Computed values

Task: estimate the HSE06 result for Cu1 F6 Rb1 [R-3].
Answer: mass density 3.466 g/cm^3, avg. NN distance rNN 1.923 Å, length of lattice vector a 7.635 Å, unit-cell parameter c 7.487 Å and average of the 6 shortest interatomic distances from the Cu site 1.763 Å

Q: What does r²SCAN+D3(BJ) give for CuZrF6 [R-3]?
A: The mass density is 4.163 g/cm^3, the avg. NN distance rNN is 2.002 Å, the length of lattice vector a is 5.126 Å, the unit-cell parameter c is 14.13 Å and the minimum nearest-neighbour distance for Cu is 2.000 Å.

Task: estimate the r2SCAN result for Fe3 Mn1 Ni12 [P4/mmm].
Answer: mass density 8.797 g/cm^3, avg. NN distance rNN 2.475 Å, length of lattice vector a 3.523 Å, unit-cell parameter c 14.09 Å and average of the 12 shortest interatomic distances from the Mn site 2.513 Å

Q: What does r2SCAN give for Co2 Mg1 Nb1 [Fm-3m]?
A: The mass density is 7.163 g/cm^3, the avg. NN distance rNN is 2.606 Å, the length of lattice vector a is 6.018 Å and the average of the 8 shortest interatomic distances from the Nb site is 2.606 Å.